rhombohedral Zn3In2Se6 (R3), Sn_{In}, site 3a at 0 0 0.5 | r2SCAN+rVV10 with HSE06 band edges (remark: further charges may be stable) | number of unpaired electrons in the +1 charge state: 0.00 | number of unpaired electrons in the 0 charge state: 1
orthorhombic Zn2SnSiN4 (Pmn21), Zn_{Sn} | r2SCAN with HSE06 band edges (remark: further charges may be stable) | number of unpaired electrons in the -1 charge state: 1 | number of unpaired electrons in the -2 charge state: 0.00